Simulation summary

At the r2SCAN meta-GGA level, a neutral O interstitial in Al2Ca6O [C2/m, no. 12] (36-atom cell, from the pure elements) shows a defect formation enthalpy ΔHf of -6.73 eV.

According to r2SCAN+SOC, neutral interstitial H in Cu3RhMg4 [P4/mmm, no. 123] (32-atom cell, from the pure elements) (remark: doubtful: it includes the strain energy of another functional's geometry) has a defect formation enthalpy ΔHf of -0.09 eV.

At the HSE06 hybrid DFT level, a neutral Ni-on-As antisite (site 2 of 3) in Ca2Pd3NiAs4 [P-4m2] (30-atom cell, from the pure elements) (remark: doubtful: it includes the strain energy of another functional's geometry) shows a defect formation enthalpy ΔHf of 0.71 eV.

At the SOGGA level, a neutral Mo vacancy in TiMoGe4 [C2/m] (36-atom cell, from the pure elements) (remark: doubtful: it includes the strain energy of another functional's geometry) shows a defect formation enthalpy ΔHf of 3.16 eV.

At the HSE06+D3(BJ) level, a neutral Te interstitial in Ga8Te3Se5 [Pm, no. 6] (32-atom cell, from the pure elements) (remark: doubtful: it includes the strain energy of another functional's geometry) shows a defect formation enthalpy ΔHf of 1.70 eV.

According to r2SCAN+SOC, neutral interstitial H in RuW5Ta6 [Immm, no. 71] (24-atom cell, from the pure elements) (remark: doubtful: it includes the strain energy of another functional's geometry) has a defect formation enthalpy ΔHf of 0.09 eV.

According to MACE-MPA-0 (machine-learned potential), a neutral Ga vacancy defect in GaMn4Ta [F-43m, no. 216] (24-atom cell, from the pure elements) has a defect formation enthalpy ΔHf of 3.00 eV.

According to r2SCAN+rVV10, a neutral O vacancy defect (site 6 of 8) in ZnCdMg2O4 [Pm, no. 6] (64-atom cell, from the pure elements) has a defect formation enthalpy ΔHf of 4.82 eV.

According to r2SCAN meta-GGA, a neutral As-on-Ga antisite (site 6 of 6) in Ga6PAs4Sb [Cm, no. 8] (36-atom cell, from the pure elements) has a defect formation enthalpy ΔHf of 2.22 eV.

According to r2SCAN meta-GGA, neutral interstitial H in ZrHf3N2 [C2/m, no. 12] (36-atom cell, from the pure elements) has a defect formation enthalpy ΔHf of -1.16 eV.

At the r2SCAN+D3(BJ) level, a neutral S vacancy defect (site 5 of 8) in NbZrHf2S8 [Pm, no. 6] (24-atom cell, from the pure elements) shows a defect formation enthalpy ΔHf of 3.96 eV.

At the r2SCAN+D4 level, a neutral F vacancy defect in CuF3 (copper(III) fluoride) [Im-3, no. 204] (32-atom cell, F-rich) shows a defect formation enthalpy ΔHf of 1.60 eV.

At the HSE06 hybrid DFT level, a neutral Ag vacancy in NaAg3S2 [Fd-3m] (24-atom cell, from the pure elements) (remark: doubtful: it includes the strain energy of another functional's geometry) shows a defect formation enthalpy ΔHf of 1.26 eV.

According to vdW-DF-cx, a neutral Ge-on-Si antisite (site 2 of 2) in SnGe3Si [Cm, no. 8] (30-atom cell, from the pure elements) (remark: doubtful: it includes the strain energy of another functional's geometry) has a defect formation enthalpy ΔHf of -0.09 eV.

At the PET-OMat-S (machine-learned potential) level, a neutral Hf vacancy in ScHfCuGa [F-43m] (32-atom cell, from the pure elements) shows a defect formation enthalpy ΔHf of 1.39 eV.

At the r2SCAN meta-GGA level, a neutral H interstitial in SrAsH [R3m, no. 160] (36-atom cell, from the pure elements) shows a defect formation enthalpy ΔHf of 1.34 eV.